Computed values

Pd3NiZn2 (P4/mmm) by DFT-PBEsol (remark: without LO-TO splitting) → highest Γ-point phonon frequency 224 cm^-1
InGa3Te4 (R3m, no. 160) by rev-vdW-DF2 → cell volume per atom 32 Å³/atom
Zn3STe2 (C222, no. 21) by Stillinger-Weber (force field) (remark: doubtful: it relaxed to a cell whose proportions differ from the given one's by over 8%) → cell volume per atom 24 Å³/atom
Cs2SnF2Br4 (C2/m) by DFT-PBEsol → formation enthalpy -1.9 eV/atom